Calculated properties

free-standing (-111) slab of monoclinic (P21/c) ZrO2 with 3 cation layers, in-plane lattice relaxed, with areas as cut, bare; HSE06 on r²SCAN+rVV10 geometries (remark: not checked against measurements; the k-mesh can miss a band edge); electron affinity (EA) based on the bulk conduction band edge, averaged over the top and bottom surfaces 2.63 eV
free-standing (001) slab of monoclinic (P21/c) HfO2 with 6 cation layers, in-plane lattice relaxed, with areas as cut, bare; r²SCAN+rVV10 (remark: not checked against measurements; the k-mesh can miss a band edge); electron affinity (EA) based on the bulk conduction band edge, averaged over the top and bottom surfaces 3.50 eV
free-standing (001) slab of monoclinic (P21/c) Hf0.5Zr0.5O2 with 6 cation layers, Hf and Zr in alternate planes, with 2 HCl taken up on each face per 27 Å² cell; HSE06 on r²SCAN+rVV10 geometries (remark: not checked against measurements; sensitive to the arrangement of H; the k-mesh can miss a band edge); electron affinity from the bulk band edge for the surface with the higher vacuum level 4.38 eV; bulk-based EA of the surface with the lower E_vac 4.21 eV
a free-standing (101) film of 4 cation layers cut from anatase (I41/amd) TiO2, bare; r²SCAN+rVV10 (remark: not checked against measurements; the k-mesh can miss a band edge); electron affinity (EA) based on the bulk conduction band edge, averaged over the top and bottom surfaces 5.20 eV
freestanding (11-20)-oriented α-Al2O3 (corundum structure, R-3c) film 6 cation layers thick, indexed on a 4.8 × 4.8 × 13.0 Å cell, with 5 H2O taken up on each face per 36 Å² cell; r²SCAN+rVV10 (remark: not checked against measurements; some molecules are loosely bound and turn easily; sensitive to the arrangement of H; the k-mesh can miss a band edge); electron affinity (EA) based on the bulk conduction band edge, averaged over the top and bottom surfaces 0.13 eV
freestanding (100) film of cubic-phase CeO2 (fluorite, space group Fm-3m) with a thickness of 6 cation layers, bare; HSE06 on r²SCAN+rVV10 geometries (remark: not checked against measurements; the k-mesh can miss a band edge); electron affinity (EA) based on the bulk conduction band edge, averaged over the top and bottom surfaces 4.80 eV
a free-standing (11-20) film of 6 cation layers cut from α (corundum, R-3c) Ga2O3, indexed on a 5.0 × 5.0 × 13.4 Å cell, with 4 H2O taken up on each face per 39 Å² cell; one-shot HSE06 on r²SCAN+rVV10 orbitals and geometries (remark: not checked against measurements; some molecules are loosely bound and turn easily; sensitive to the arrangement of H; the k-mesh can miss a band edge); electron affinity from the bulk band edge for the surface with the higher vacuum level 3.54 eV; bulk-based EA of the surface with the lower E_vac 3.51 eV
a free-standing (11-20) film of 5 cation layers cut from wurtzite (P63mc) AlN, bare; one-shot HSE06 on r²SCAN+rVV10 orbitals and geometries (remark: not checked against measurements; the k-mesh can miss a band edge); electron affinity (EA) based on the bulk conduction band edge, averaged over the top and bottom surfaces 1.33 eV